Computed values

Within r2SCAN+rVV10, TiN(001) on ZnO(10−10) (wurtzite structure) (remark: this method failed a lab check: a work of adhesion's change between two substrates) is found to have a work of separation of 1.33 J/m², a work of adhesion (at most twice the metal's surface energy) of 1.33 J/m² and a contact angle of 105 degrees. Within r2SCAN+rVV10, Mo (110) bonded to Ti2N (110) (anti-rutile structure) is found to have a work of separation of 3.84 J/m², a work of adhesion (at most twice the metal's surface energy) of 3.84 J/m², a contact angle of 82.1 degrees and a spacing of 1.73 Å.